GaAl<sub>2</sub>PAs<sub>2</sub> (I-4m2)
functional: PET-OMat-S (machine-learned potential)
compression modulus: 69 GPa

La6AsP3Se2 (C2), +1.6% biaxial strain in the (100) plane
functional: r²SCAN
remark: without LO-TO splitting
ω<sub>max</sub>(Γ): 253 cm-1

KBa2TlI6 (R3)
functional: LDA
calculated bandgap energy: 3.71 eV

GaGeIO<sub>6</sub> (P312)
functional: GW (G0W0@r2SCAN)
calculated direct band gap: 2.983 eV

Mg<sub>2</sub>YAg<sub>3</sub> (P4/mmm), cell parameters taken from Mg<sub>2</sub>YPd<sub>3</sub>
functional: GGA-PBEsol
calculated bandgap energy: 0.00 eV

Sn<sub>4</sub>S<sub>5</sub> (I4/m)
functional: MACE-MPA-0 (machine-learned potential)
V/N: 24.8 Å³/atom

V<sub>2</sub>TiWS<sub>8</sub> (Pmm2)
functional: optB86b-vdW
net magnetization: 0.11 Bohr magnetons per atom

HfTiRuPtSb2 (Cc), +2.4% uniaxial strain along [010], other dimensions held
functional: r2SCAN+rVV10
strain-induced change in total energy: 8.655 meV per atom
uniaxial stress (tension positive): 5.658 GPa

ZnSn<sub>3</sub>O<sub>4</sub> (Pmm2)
functional: rVV10
V/N: 18.4 Å³/atom

TiVSn2O8 (Immm)
functional: mBEEF
net magnetization: 0.08 Bohr magnetons per atom

MgNbI<sub>4</sub> (R-3m), cell parameters taken from MgVI<sub>4</sub>
functional: GGA-PBEsol
DOS within ~0.2 eV of E<sub>F</sub>: 0.605 states/eV per atom

CaCuPtSi<sub>2</sub> (I-4m2)
functional: MACE-MPA-0 (machine-learned potential)
second-order elastic constant C<sub>44</sub>: 54.68 GPa
Hill-averaged Poisson ratio: 0.316
longitudinal sound velocity v<sub>l</sub> (polycrystalline): 4.797 km/s
transverse sound velocity v<sub>t</sub> of the polycrystalline aggregate: 2.490 km/s
Θ<sub>D</sub> (elastic): 322.6 K

TiNiAl<sub>2</sub> (Cmcm)
functional: r2SCAN+rVV10
formation energy: -0.54 eV/atom

BePbS<sub>2</sub> (Pmc2<sub>1</sub>)
functional: GGA-PBEsol
static dielectric constant: 12.0

MgZn<sub>3</sub>S<sub>2</sub>Se<sub>2</sub> (Pm)
functional: GGA-PBEsol
V/N: 21.6 Å³/atom

Sr4Sb2O (I4mm)
functional: PBEsol+D3
remark: doubtful
second-order elastic constant C<sub>13</sub>: 23.13 GPa
second-order elastic constant C<sub>33</sub>: 88.61 GPa
second-order elastic constant C<sub>44</sub>: 22.47 GPa
Hill-averaged Poisson ratio: 0.239
longitudinal sound velocity v<sub>l</sub> (polycrystalline): 4.229 km/s
transverse sound velocity v<sub>t</sub> of the polycrystalline aggregate: 2.477 km/s

Ga<sub>5</sub>AlN<sub>4</sub>Sb<sub>2</sub> (P3m1)
functional: GGA-PBEsol
remark: without LO-TO splitting
ω<sub>max</sub>(Γ): 658 cm-1

Nb<sub>2</sub>Pt (I4/mcm), pressure: 12 GPa
functional: AM05
remark: without LO-TO splitting
ω<sub>max</sub>(Γ): 295 cm-1

TaTiVSi<sub>6</sub> (Fmm2)
functional: r²SCAN
electron-phonon coupling strength λ: 0.425
300 K electron mean free path: 6.705 nm

ordered ScTe<sub>0.5</sub>Se<sub>0.5</sub> (P6<sub>3</sub>/mmc)
functional: r²SCAN
formation energy: -1.63 eV/atom

ZnAl<sub>2</sub>HfO<sub>6</sub> (R3)
functional: DD-r2SCANH
calculated bandgap energy: 7.41 eV

HfTaNb<sub>4</sub>N<sub>6</sub> (P-6m2)
functional: r²SCAN
formation energy: -1.38 eV/atom

LaAuO (P4/nmm)
functional: HSE
Θ<sub>D</sub> (elastic): 186.6 K

Y<sub>2</sub>PtPdP<sub>2</sub> (P-6m2)
functional: HSE12s
calculated bandgap energy: 0.00 eV